{"compound": "Sr6Lu17AgO32", "space_group": "Pm", "method": "HSE", "formation energy [eV per atom]": -3.36}
{"compound": "Ce3TiBi5", "space_group": "P63/mcm", "method": "r2SCAN+rVV10", "formation energy [eV per atom]": -0.86}
{"compound": "Cs2CoPdF6", "space_group": "I4/mmm", "method": "r2SCAN+rVV10", "formation energy [eV per atom]": -2.39}
{"compound": "Rb3NiO2(O2)2", "space_group": "P-1", "method": "r2SCAN+U", "formation energy [eV per atom]": -1.08}
{"compound": "ordered Ga0.5Al0.5F2", "space_group": "Cmcm", "method": "r²SCAN", "formation energy [eV per atom]": -3.07}
{"compound": "Ti2NbMo2Sb4", "space_group": "C2/m", "method": "r²SCAN", "formation energy [eV per atom]": -0.29}
{"compound": "Ti2SbTe2", "space_group": "R-3m", "method": "r2SCAN+rVV10", "formation energy [eV per atom]": -0.67}
{"compound": "EuTaWO6", "space_group": "P4mm", "method": "r²SCAN", "formation energy [eV per atom]": -2.90}